Calculated properties

## magnesium boronitride (Mg$_3$BN$_3$) (P4/mmm), (110) slab, 6.5 Å thick
LDA results
E$_{vac}$ − E$_{CBM}$: 3.57 eV

## BaSO4 (Pnma), (100) surface, 8.8 Å film
HSE06 results
E$_{vac}$ − E$_{CBM}$: 0.85 eV

## Tl$_2$HgSe$_2$(010) surface (Pbam), 5.7 Å thick
PBEsol results
E$_{vac}$ − E$_{CBM}$: 3.73 eV

## BaO$_3$(010) surface (Aea2), 14.3 Å thick
r²SCAN+D3(BJ) results
E$_{vac}$ − E$_{CBM}$: 1.64 eV

## InGa$_3$Al$_2$As$_6$(100) surface (C2), 18.2 Å thick
LDA results
E$_{vac}$ − E$_{CBM}$: 4.35 eV

## thallium(I) metaphosphate (TlPO$_3$) (P2$_1$/c), (001) slab, 18.1 Å thick
r²SCAN+rVV10 results
E$_{vac}$ − E$_{CBM}$: 2.59 eV

## VCu3O6 (Cmc21), (110) surface, 13.2 Å film
r2SCAN results
E$_{vac}$ − E$_{CBM}$: 6.07 eV

## ZnAlAsS (R3m), (11-20) surface, 5.9 Å film
r²SCAN+rVV10 results
E$_{vac}$ − E$_{CBM}$: 4.32 eV

## InAl$_3$BAs$_5$(11$\bar{2}$0) surface (R3m), 3.9 Å thick
HSE06 results
E$_{vac}$ − E$_{CBM}$: 3.60 eV

## YAlN$_2$(010) surface (Pna2$_1$), 14.0 Å thick
PBEsol results
E$_{vac}$ − E$_{CBM}$: 1.82 eV

## UCrO$_4$(001) surface (P2$_1$/c), 10.7 Å thick
MS-PBEl results
E$_{vac}$ − E$_{CBM}$: 2.91 eV

## pyrite-type SiN$_2$(001) surface, 8.9 Å thick
WC results
E$_{vac}$ − E$_{CBM}$: 2.56 eV

## Ag$_2$HgGeSe$_2$Te$_2$(110) surface (Fmm2), 15.3 Å thick
r²SCAN+rVV10 results
E$_{vac}$ − E$_{CBM}$: 4.47 eV

## K$_2$AuAgO$_4$(010) surface (Amm2), 4.3 Å thick
r²SCAN+D3(BJ)-ATM results
E$_{vac}$ − E$_{CBM}$: 2.53 eV

## KLiZnO$_2$(100) surface (C2/m), 9.3 Å thick
HSE06 results
E$_{vac}$ − E$_{CBM}$: 0.97 eV

## ordered Ga$_{0.5}$Al$_{0.5}$P(001) surface (P2$_1$/m), 6.4 Å thick
r2SCAN results
E$_{vac}$ − E$_{CBM}$: 3.11 eV